- Y2CSe in R3m: PET-OMat-S+D3(BJ) (machine-learned potential) elastic constant C44 53.78 GPa, highest zone-centre vibration of the computed cell 453.8 cm⁻¹, Poisson's ratio (Hill average) 0.238, longitudinal speed of sound in a polycrystal 5.667 km/s, transverse speed of sound in a polycrystal 3.323 km/s, elastic Debye temperature 406.0 K
- Ag2YLa in Fm-3m: PET-OMat-S (machine-learned potential) energy of formation -0.29 eV per atom
- Pt2W in Immm: r2SCAN lattice constant a 2.774 Å, lattice constant b 3.963 Å, lattice constant c 8.308 Å, density 20.87 g/cm³, mean distance to the nearest neighbour 2.732 Å, mean distance from W to its 12 nearest neighbours 2.777 Å
- CuSbTe2 in R-3m: PBEsol energy of formation 0.19 eV per atom